Calculations on an O atom (bonded to 1 In and 2 Ga at 1.86 to 2.27 Å) in a-In–Ga–Zn–O with cation ratio In:Ga:Zn = 2:3:1 (defect-free, melt-quenched sample 5) with HSE06 on r2SCAN geometries (remark: such values missed their lab check; a learned potential made the glass) yield a ¹⁷O QCC (C_Q) of 5.97 MHz.
Calculations on an O atom (bonded to 3 In at 2.05 to 2.12 Å) in a-In–Ga–Zn–O with cation ratio In:Ga:Zn = 3:2:1 (defect-free, melt-quenched sample 4) with HSE06 on r2SCAN geometries (remark: such values missed their lab check; a learned potential made the glass) yield a ¹⁷O QCC (C_Q) of 5.67 MHz.
With LAK on r2SCAN geometries, we obtain for an O atom (bonded to 1 In and 3 Zn; 3.14 Å from the defect) at an O vacancy (charge 0; the missing O was bonded to 4 Zn; nearest metals Zn at 1.6 Å, Zn at 1.7 Å, Zn at 1.8 Å, Zn at 2.4 Å and Zn at 3.4 Å) in amorphous InZnO_x (In/Zn = 1/2) (remark: such values missed their lab check; a learned potential made the glass) a ¹⁷O QCC (C_Q) of -1.47 MHz.
With LAK on r2SCAN geometries, we obtain for an O atom (bonded to 3 In; 3.36 Å from the defect) at an O vacancy holding one H (charge +1; as H on metal; the missing O was bonded to 3 In and 1 Ga; nearest metals Ga at 1.9 Å, In at 2.3 Å, In at 2.6 Å, In at 2.7 Å and Ga at 3.6 Å) in amorphous InGaO_x (In/Ga = 1/1) (remark: such values missed their lab check; a learned potential made the glass) a ¹⁷O QCC (C_Q) of 3.99 MHz.